Calculated properties

Q: What does r²SCAN+rVV10 give for a neutral O interstitial in Rb2ThCl2I4 [C2/m] (36-atom cell, from the pure elements) (remark: doubtful: it includes the strain energy of another functional's geometry)?
A: The ΔEf is -1.0 eV.

Q: What does HSE12s give for CdGeBr4 [C2/m] (remark: doubtful)?
A: The orientationally averaged effective hole mass (harmonic average) is 1.201 mₑ.

Task: estimate the vdW-DF2 result for a Cl(S) center in Cd4SSe3 [Pmm2] (sublattice concentration 1/4) (remark: doubtful: it includes the strain energy of another functional's geometry).
Answer: substitutional energy -0.2 eV

Q: What does r²SCAN give for a B(i)⁰ center in Ca8Sb5P [I-4] (28-atom simulation cell)?
A: The mean density of states in a window of roughly ±0.4 eV centred on EF is 0.357 states/eV per atom.